TiO₂ (space group P6₂22) by GGA-PBEsol => lattice constant a 5.713 Å, lattice constant c 6.275 Å, density 2.243 g/cm³, nearest-neighbor distance averaged over all atoms 1.808 Å, shortest center-to-vertex distance in the O coordination polyhedron 1.808 Å, longest O bond length in the first coordination shell 1.808 Å; vs observed: TiO2 (rutile, P42/mnm): density 4.245 g/cm³
InKBrI (space group R3m), at 1.5 GPa by GGA-PBEsol => hole effective mass (harmonic mean over directions) 0.816 m_0
SnHg₂S₃ (space group P3̄m1) by PET-OMat-S (machine-learned potential) => polycrystalline shear modulus in the Voigt-Reuss-Hill approximation 12.43 GPa, Young's modulus (Voigt–Reuss–Hill average) 34.88 GPa, C11 84.91 GPa, C12 50.01 GPa, C13 46.96 GPa, C33 84.22 GPa
ScHf2Nb (space group Pmm2), -1% biaxial strain in the (001) plane by SevenNet-0 (machine-learned potential) (remark: doubtful: it relaxed to a cell whose proportions differ from the given one's by over 8%) => volume 22 Å3/atom